DFT results

Calculations on BO* → B* + O* on Al-terminated γ-TiAl(110) with harmonic transition-state theory on rev-vdW-DF2 (remark: this method missed its lab check on barriers) yield a log10 k_fwd (s⁻¹) at 200 °C of 2.9, a log10 k_fwd (s⁻¹) at 300 °C of 4.5, a log10 k_fwd (s⁻¹) at 400 °C of 5.7 and a log10(k_rev/s⁻¹) at 300 °C, per site at unit coverages of 2.2. Calculations on the reaction N2* → 2 N* on Mo(111) with harmonic transition-state theory on rev-vdW-DF2 (remark: this method missed its lab check on barriers) yield a log10 k_fwd (s⁻¹) at 200 °C of 11.6, a log10 k_fwd (s⁻¹) at 300 °C of 11.9, a log10 k_fwd (s⁻¹) at 400 °C of 12.0, a log10(k_rev/s⁻¹) at 300 °C, per site at unit coverages of -3.4 and a log10 of the reaction probability per gas-surface collision at 300 °C of 0.0. Calculations on the reaction H2* → 2 H* on Si-terminated tetragonal MoSi2(112) precovered with 16.9 F per nm² (1.24 nm² of surface per periodic cell) with harmonic transition-state theory on optB88-vdW//rev-vdW-DF2 (remark: the same calculation in rev-vdW-DF2 missed its lab check on clean surfaces' barriers; the surface itself rearranges; the barrier may be too high, as the path starts above the reactants' lowest state; the layer rearranges into a higher form than its reference, and a lower one may exist; may include a further rebuilding of the surface; the saddle is mainly another motion than the bond's breaking) yield a log10 k_fwd (s⁻¹) at 200 °C of -2.9, a log10 k_fwd (s⁻¹) at 300 °C of -0.5, a log10 k_fwd (s⁻¹) at 400 °C of 1.1 and a log10(k_rev/s⁻¹) at 300 °C, per site at unit coverages of 3.6. With harmonic transition-state theory on RPBE//rev-vdW-DF2, we obtain for CO_ad → Cad + O_ad on the (10-11) surface of Ru a log10 k_fwd (s⁻¹) at 200 °C of -5.6, a log10 k_fwd (s⁻¹) at 300 °C of -2.5, a log10 k_fwd (s⁻¹) at 400 °C of -0.3, a log10(k_rev/s⁻¹) at 300 °C, per site at unit coverages of -6.4 and a log10 of the reaction probability per gas-surface collision at 300 °C of -4.5. With harmonic transition-state theory on RPBE//rev-vdW-DF2, we obtain for the reaction Rh(acac)(CO)2* → Rh(CO)2* + acac* on Al/Rh-terminated RhAl(110) (acac: acetylacetonate) (remark: the barrier may be too low, as DFT didn't follow the whole path) a log10 k_fwd (s⁻¹) at 200 °C of 12.3, a log10 k_fwd (s⁻¹) at 300 °C of 12.7, a log10 k_fwd (s⁻¹) at 400 °C of 12.9, a log10(k_rev/s⁻¹) at 300 °C, per site at unit coverages of 5.1 and a log10 of the reaction probability per gas-surface collision at 300 °C of -4.3. Calculations on the elementary step BCl2* + * → BCl* + Cl* on W(110) with harmonic transition-state theory on RPBE//rev-vdW-DF2 yield a log10 k_fwd (s⁻¹) at 200 °C of 12.5, a log10 k_fwd (s⁻¹) at 300 °C of 12.6, a log10 k_fwd (s⁻¹) at 400 °C of 12.7 and a log10(k_rev/s⁻¹) at 300 °C, per site at unit coverages of 0.7. With harmonic transition-state theory on r²SCAN+rVV10//rev-vdW-DF2, we obtain for the dissociation of adsorbed Mo(NH2)Cl5 into adsorbed Mo(NH2)Cl4 and Cl on Mo/N-terminated β-Mo2N(001) (remark: the same calculation in rev-vdW-DF2 missed its lab check on barriers; may include the slab's own magnetism) a log10 k_fwd (s⁻¹) at 200 °C of 10.7, a log10 k_fwd (s⁻¹) at 300 °C of 11.2, a log10 k_fwd (s⁻¹) at 400 °C of 11.5 and a log10(k_rev/s⁻¹) at 300 °C, per site at unit coverages of -15.5. With harmonic transition-state theory on r²SCAN+rVV10//rev-vdW-DF2, we obtain for the reaction CHNH* → HCN* + H* on Si-terminated tetragonal WSi2(112) (remark: the same calculation in rev-vdW-DF2 missed its lab check on barriers) a log10 k_fwd (s⁻¹) at 200 °C of 2.7, a log10 k_fwd (s⁻¹) at 300 °C of 4.5 and a log10 k_fwd (s⁻¹) at 400 °C of 5.8.